DFT results

Ba₂PdAu₆Si (R3̄m, #166), neutral point defect Baᵢ, 30 atoms per supercell, pure elements as reference by r2SCAN+D3(BJ)-ATM -> formation energy 0.2 eV
Ag3CuIn8 (P422), neutral Cu-on-Ag antisite (site 1 of 3), 24-atom cell, from the pure elements by r2SCAN+SOC (remark: doubtful: it includes the strain energy of another functional's geometry) -> formation energy 0.0 eV
Ti2WCu (P4/mmm), neutral W-on-Ti antisite, 32-atom cell, from the pure elements by r2SCAN+rVV10 -> formation energy 0.5 eV
Ga₂TeS, neutral point defect S_Te in a sheet, 32 atoms per supercell, pure elements as reference by DFT-LDA (remark: doubtful: it includes the strain energy of another functional's geometry) -> formation energy -0.8 eV
Sr₃YPt₈ (Cm, #8), neutral point defect v_Pt (site 4 of 4), 36 atoms per supercell, pure elements as reference by r2SCAN+SOC (remark: doubtful: it includes the strain energy of another functional's geometry) -> formation energy 2.1 eV
PdNiGe (P4/nmm, #129), neutral point defect Ge_Ni, 24 atoms per supercell, pure elements as reference by r2SCAN+rVV10 -> formation energy 3.1 eV
Ga6Al2N5P3 (Pm), neutral Ga vacancy (site 2 of 6), 32-atom cell, from the pure elements by r2SCAN+rVV10 (remark: doubtful) -> formation energy 5.5 eV
KCuS (P6₃/mmc, #194), neutral point defect v_S, 24 atoms per supercell, pure elements as reference by SevenNet-l3i5+D3(BJ) (machine-learned potential) -> formation energy 4.0 eV
Ga₄NP₂As (Pmm2, #25), neutral point defect v_Ga (next to 4 P), 32 atoms per supercell, pure elements as reference by r²SCAN -> formation energy 4.3 eV
ScRh₆As₄ (P6̄m2, #187), neutral point defect v_Rh (11-fold site), 33 atoms per supercell, pure elements as reference by optB88-vdW (remark: doubtful: it includes the strain energy of another functional's geometry) -> formation energy 0.5 eV
Nb3AlC2N2 (P3m1), neutral Nb vacancy (next to 4 C), 32-atom cell, from the pure elements by vdW-DF-cx (remark: doubtful: it includes the strain energy of another functional's geometry) -> formation energy 3.9 eV
Sc₄S₃ (Cmmm, #65), neutral point defect v_Sc (4-fold site), 28-site supercell, μ_Sc at the Sc-rich limit by optB88-vdW (remark: doubtful: it includes the strain energy of another functional's geometry) -> formation energy 1.8 eV
Sb3O4Cl (P2/c), neutral O vacancy (2-fold site), 32-atom cell, from the pure elements by r²SCAN -> formation energy 3.5 eV
BaCoS₂O₈ (R3̄, #148), neutral point defect v_Ba, 48 atoms per supercell, pure elements as reference by r2SCAN+rVV10 -> formation energy 9.5 eV
Ga₆NP₅ (C222, #21), neutral point defect v_Ga (next to 1 N), 24 atoms per supercell, pure elements as reference by HSE (remark: doubtful: it includes the strain energy of another functional's geometry) -> formation energy 4.9 eV
GaAl₅As₅Sb (P3m1, #156), neutral point defect v_As (site 2 of 5), 48 atoms per supercell, pure elements as reference by r2SCAN+D3(BJ) (remark: doubtful) -> formation energy 3.4 eV
SbS (P3̄m1, #164), neutral point defect Sb_S (site 3 of 3), 36-site supercell, μ_Sb at the Sb-rich limit by r2SCAN+D3(BJ) -> formation energy 1.1 eV
CaMnFeGe2 (I-4m2), neutral H interstitial, 25-atom cell, from the pure elements by GGA-PBEsol -> formation energy 0.0 eV
Zr₂GaSb₃ (P4̄m2, #115), neutral point defect Ga_Zr, 24 atoms per supercell, pure elements as reference by r2SCAN+rVV10 (remark: doubtful: it includes the strain energy of another functional's geometry) -> formation energy 3.7 eV
GaAl5As3Sb3 (Pm), neutral Sb-on-Ga antisite, 48-atom cell, from the pure elements by vdW-DF3-opt2 (remark: doubtful: it includes the strain energy of another functional's geometry) -> formation energy 1.8 eV
Hf5ZrTi2N4 (P1), neutral Hf-on-Ti antisite, 36-atom cell, from the pure elements by vdW-DF3-opt1 (remark: doubtful: it includes the strain energy of another functional's geometry) -> formation energy 0.1 eV
Hf₂TiSSe₅ (P3m1, #156), neutral point defect v_S, 36 atoms per supercell, pure elements as reference by rVV10 -> formation energy 4.3 eV
CdHg2S3 (I-4m2), neutral S vacancy (next to 2 Cd and 2 Hg), 30-atom cell, from the pure elements by HSE (remark: doubtful: it includes the strain energy of another functional's geometry) -> formation energy 2.0 eV
MgLa₂Ge₂ (P4/mbm, #127), neutral point defect v_Mg, 30 atoms per supercell, pure elements as reference by PET-OMat-S (machine-learned potential) -> formation energy 1.3 eV